First-principles data

PBE0-D3(BJ)/SMD//B3LYP-D4 predicts that the aqueous Si-N bond-breaking etch reaction between two HF molecules and the Si(NHSiH3)2F-NHSiH3 cluster model of SiN_x (explicit solvation by 3 extra waters, 1 molar etchant in preassociated form, associative channel) (remark: this method missed its lab check; the change with temperature is unreliable; ωB97M-V's Si-N barriers are far below those from measured etch rates) has a base-10 logarithm of the per-bond Eyring rate in s⁻¹ at 80 °C and a pre-associated etchant concentration of 1 mol L⁻¹ of 3.7. LC-ωPBE-D3(BJ)/SMD//B3LYP-D4 predicts that Zr-O bond breaking by OH⁻(aq) in ZrO2 modeled as a ZrF3-OZr(OH)3 cluster (hydrolytic pathway, 1 M etchant, 3 added explicit waters) (remark: this method missed its lab check; the change with temperature is unreliable; the metal has fewer neighbors than in many solids, so may react far more easily than its film; the metal may hold too few waters; ωB97M-V's barriers on metals are below measured ones; forms with a further bridge, which can be much lower, were left out) has a base-10 logarithm of the per-bond Eyring rate in s⁻¹ at 80 °C and an etchant concentration of 1 mol L⁻¹ of 3.9. LC-ωPBE-D3(BJ)/SMD//B3LYP-D4 gives the aqueous Si(OH)2F-CH2SiH3 + HF reaction (Si-C cleavage, SiC or SiCO cluster model) (direct mechanism with no adduct intermediate, 3 additional explicit waters, etchant concentration 1 mol/L) (remark: this method missed its lab check; the change with temperature is unreliable) a base-10 logarithm of the per-bond Eyring rate in s⁻¹ at 80 °C and an etchant concentration of 1 mol L⁻¹ of -11.7. ωB97M-V/C-PCM//B3LYP-D4 predicts that Si–O bond cleavage by HF in the low-k organosilicate cluster model Si(CH3)2F-OSiH3 in aqueous solution (3 added explicit waters, c(etchant) = 1 mol/L, along the associative path) (remark: this method missed its lab check; the change with temperature is unreliable) has a base-10 logarithm of the per-bond Eyring rate in s⁻¹ at 80 °C and an etchant concentration of 1 mol L⁻¹ of -0.2.